Simulation summary

formula; space group; case; functional; remark; result
Hf2GeSiTe2; P-4m2; -; DFT-PBEsol; -; "unit-cell parameter a 3.692 Å; lattice constant c 9.282 Å"
tetragonal LiMnNbO4; P4322, tetragonal; nitrogen replacing oxygen (site 1 of 2), 1 in 16; DFT-PBE; -; net μ_spin per cell 19 μ_B
orthorhombic TiNbSi4(010) surface; Amm2, orthorhombic; 3.5 Å film; DFT-r2SCAN; -; vacuum work function 4.7 eV
rhombohedral Mg4SSe3; R3m, rhombohedral; neutral missing selenium atom (site 2 of 3), 32-atom cell; mBJ; -; "calculated maximum gap around the Fermi energy 2.431 eV; calculated electronic gap between occupied and empty levels 2.431 eV"
tetragonal Nb2WCrN2; P4mm, tetragonal; -; optB88-vdW; -; density of states N(E) averaged over approximately EF ± 0.2 eV 0.334 states/eV per atom
trigonal InGa3Te2Se2; P3m1, trigonal; neutral gallium-on-indium antisite defect, 32-atom cell, from the pure elements; PET-OMat-S+D3(BJ) (machine-learned potential); -; formation enthalpy -0.2 eV
orthorhombic Sn3SiO8; Cmmm, orthorhombic; nitrogen replacing oxygen (next to 1 Si and 2 Sn), 1 in 16; optB88-vdW; -; "net μ_spin per cell 1 μ_B; largest on-site spin moment 0.569 μ_B"
C38-type manganese aluminum germanide(100) surface; -; 3.8 Å film; DFT-PBEsol; -; "density of states N(E) averaged over approximately EF ± 0.2 eV 0.807 states/eV per atom; spin polarization P close to the Fermi level -35.96 %; largest on-site spin moment 2.787 μ_B"
Mn3NiF8; P2/m; neutral Mn vacancy (site 2 of 2), 24-atom cell, from the pure elements; DFT-PBEsol; doubtful; formation enthalpy 1.3 eV
Zr4ZnGeC2; P-6m2; neutral Zn vacancy, 32-atom cell, from the pure elements; DFT-PBEsol; doubtful: it includes the strain energy of another functional's geometry; formation enthalpy 1.6 eV
trigonal Sr2H3I(11-20) surface; P-3m1, trigonal; 4.2 Å film; PET-OMat-S+D3(BJ) (machine-learned potential); -; surface energy per unit area 0.5 J/m2
wurtzite cadmium(II) telluride(11-20) surface; -; 11.7 Å film; PBE+D3; doubtful: it includes the strain energy of another functional's geometry; surface energy per unit area 0.3 J/m2